[r2SCAN+D4] alpha-Zr, (20-21) facet: γ_surf = 1.86 J/m2 [experiment: Zr (α (hcp), P63/mmc): mean surface energy 1.9 J/m²]
[DFT (r2SCAN)] Cu2ZnSiSe2S2 (space group C2), (30-1) surface: γ_surf = 0.51 J/m2
[r2SCAN+rVV10] BaCu2O4 (space group No. 88), (001) facet: γ_surf = 0.84 J/m2
[r2SCAN+rVV10] Na7SBr2 (space group No. 123), (001) facet: γ_surf = 0.05 J/m2
[DFT (r2SCAN)] beta-AlF3, (110) facet (remark: may be polar): γ_surf = 2.76 J/m2
[DFT (r2SCAN)] full-Heusler Co2MnSn, (311) facet: γ_surf = 1.72 J/m2
[DFT (r2SCAN)] Ge3N4 (space group No. 215), (100) facet: γ_surf = 1.47 J/m2
[DFT (r2SCAN)] TaNb6Al (space group Pmm2), (101) surface: γ_surf = 2.53 J/m2
[r2SCAN+rVV10] PF3 (space group No. 62), (100) facet: γ_surf = 0.09 J/m2
[r2SCAN+rVV10] ThRu3C (space group No. 221), (221) facet: γ_surf = 2.66 J/m2
[DFT (r2SCAN)] Sc4ZrAu5 (space group No. 12), (111) facet (remark: perhaps lowered by a distortion): γ_surf = 1.34 J/m2
[DFT (r2SCAN)] FeSb2 (space group No. 58), (101) facet: γ_surf = 0.74 J/m2